Ta3W2 (I4/mmm)
functional: DFT (PBEsol)
volume: 16.7 Å3/atom

Ge2Sb2Se5 (P-3m1, #164)
functional: r2SCAN+D4
D_calc: 5.78 g/cm3
energy relative to competing phases: 45 meV per atom

Pb15Zr16VO48 (P1, #1)
functional: r2SCAN meta-GGA
formation energy: -2.72 eV atom⁻¹

TaNb2O6 (P42/mnm)
functional: r2SCAN meta-GGA
shear modulus: 106 GPa
elastic modulus: 277 GPa

Y2NiRh4B4 (Fmmm)
functional: r2SCAN meta-GGA
K_0: 183 GPa

Ti2Co3Sn (P-3m1, #164), (0001)-oriented surface
functional: r2SCAN meta-GGA
specific surface energy: 2.19 J/m^2

MgO (Fm-3m), ion: H, by: interstitial, directions: 1
functional: a learned potential (on structures that it relaxed and DFT didn't)
hydrogen interstitial migration energy along the most favorable pathway (machine-learning potential): 0.45 eV

NaGaGeS4 (I-4, #82), (110)-oriented surface
functional: r2SCAN+rVV10
remark: from the mean of two faces 0.6 eV apart; a learned potential puts a cut that couldn't be used 0.10 J/m² lower
electron affinity (semilocal DFT): 3.66 eV
semi-local DFT ionization potential (IP): 6.92 eV

HgZn2Te3 (Imm2, #44)
functional: HSE06+D3
volume: 29.3 Å3/atom

Hf3N2 (P63mc)
functional: r2SCAN+rVV10
K_0: 222 GPa

Cu2MgSnTe4 (I-42m, #121), Cu_i
functional: the study of a defect (r2SCAN+rVV10, against HSE06's band edges)
E_f(defect) at E_F = (E_V + E_C)/2 for the most favorable chemical potentials: 0.98 eV
interstitial E_f at E_F = E_g/2 (elemental chemical potential): 0.98 eV

AgCuAl2Te4 (I-4, #82)
functional: r2SCANh
volume: 28.9 Å3/atom